Calculated properties

1. pristine cobalt (0001) substrate, surface Co atom (bonded to H and 9 Co; level with the adsorbate-free surface's top heavy atom; one of 2 alike) beside reacted RuCp2 (split into C10H9Ru (on Co) and H (on Co)), θ = 1.19 nm⁻²: PBEsol ΔSCF on r2SCAN+rVV10 geometries (remark: its lab check passed, but had no case like this; its calibration, in a metal, may not carry over; other products may be lower; about the mean of a spin-split line) Co 2p3/2 binding energy (referenced to the Fermi level, calibrated to one measured line) 778.17 eV